Computed values

PBEsol on r2SCAN geometries predicts that substitutional vanadium on an palladium site in a-Pd<sub>80</sub>Si<sub>20</sub> (unweighted average over sites) (remark: the same calculation in r2SCAN missed its lab check; a learned potential made the glass; some hops differ from the host atom's; only 2 sites gave a value; sites were chosen for an easy hop of the host's atom) has an activation energy of the vacancy hop relative to Pd's own (barrier difference less binding) of 0.11 eV.